DFT results

At the r²SCAN+U level, NaMn3(HPO4)2(PO4) (C2/c) shows a largest spin moment within a sphere of 4.31 μB and a best other order less best altermagnet of -3.3 meV per magnetic atom.

According to DFT-r2SCAN, Ti3Ni4P4 (Pm) has an elastic constant (C44) of 111 GPa, an elastic constant (C55) of 90.3 GPa, an elastic constant (C66) of 112 GPa, an elastic constant (C15) of -6.8 GPa, an elastic constant (C25) of 1.6 GPa and an elastic constant (C35) of -15.7 GPa.